First-principles data

KLaPdO₃ [Immm] / r2SCAN / formation energy: -2.09 eV atom⁻¹
Pt₃Cu₇ [C2/m] / r2SCAN / formation energy: -0.16 eV atom⁻¹
CaPdZn [Pnma] / r2SCAN / formation energy: -0.65 eV atom⁻¹
La₂ZnPdO₆ [R-3] / HSE06 / formation energy: -2.23 eV atom⁻¹
BaCu2GeS4 [P3121] / r2SCAN / formation energy: -0.97 eV atom⁻¹
Ta3NbC4 [Pm-3m] / r2SCAN / formation energy: -0.68 eV atom⁻¹
V₃₆MoRh₁₇C₁₈ [P-6m2] / r2SCAN / formation energy: -0.54 eV atom⁻¹
TmCuGa [Pnma] / r2SCAN / formation energy: -0.60 eV atom⁻¹
Cu₃AlS₄ [I-42m] / r2SCAN / formation energy: -0.63 eV atom⁻¹
3R-CuRhO₂ / r2SCAN+U / formation energy: -0.88 eV atom⁻¹
SrMgAg₅ [I-4m2] / r2SCAN / formation energy: -0.20 eV atom⁻¹
CuFe₈Ga₇Te₈O₄₈ [P312] / HSE06 / formation energy: -1.34 eV atom⁻¹
Ti₁₂Ga₈N₃F [R32], non-spin-polarized / r2SCAN / formation energy: -1.02 eV atom⁻¹
CuGa₃As₂Se₂ [P-4m2] / r2SCAN+rVV10 / formation energy: -0.49 eV atom⁻¹
Ga₃₂O₄₇Te [C2] / B3LYP / formation energy: -1.83 eV atom⁻¹
Ba4AgAuO6 [Cmcm] / r2SCAN / formation energy: -2.09 eV atom⁻¹